Computed values

With hybrid DFT (HSE06), we obtain for an O vacancy holding two H in amorphous In-Zn oxide (In:Zn = 2:1) (Fermi level at the conduction band minimum, against ½O2 and ½H2) (remark: a learned potential made the glass; not checked against measurements) a standard deviation over sites of the formation energy (charge +2) of 0.34 eV and a standard deviation over sites of the formation energy (charge 0) of 0.30 eV. With scalar-relativistic r2SCAN, we obtain for an isolated pair of neutral Ga and Br atoms (lowest electronic state found, spin-unrestricted) a net number of unpaired spins (0.25 Å apart) of 0.00, a net number of unpaired spins (0.3 Å apart) of 2, a net number of unpaired spins (0.35 Å apart) of 2, a net number of unpaired spins (0.4 Å apart) of 2, a net number of unpaired spins (0.45 Å apart) of 2 and a net number of unpaired spins (0.5 Å apart) of 2.